Calculated properties

[PET-OMat-S (machine-learned potential)] Al3 Co1 Cu2 Hf2 Zr1 [Amm2, No. 38]: lowest optical phonon at the zone centre (negative if imaginary) = 100.9 cm⁻¹
[DFT (LDA)] Al2 Ga5 P4 Sb3 [Cm, No. 8], neutral Al antisite on the Ga site (site 4 of 5), vs. pure elements, 42 atoms/cell (remark: doubtful: it includes the strain energy of another functional's geometry): formation energy = -0.1 eV